(110) TiMoGe2Si2 surface [F222], 6.3 Å thick film by PBE → E_vac − EF 4.2 eV